According to HSE06, a neutral In-on-Ga antisite defect (In_Ga) (site 1 of 2) in ordered In0.5Ga0.5N [#38] (32-atom supercell) has a mean outward shift of the defect site's first shell of neighbours of 0.145 Å and a largest shift of a host atom of 0.166 Å.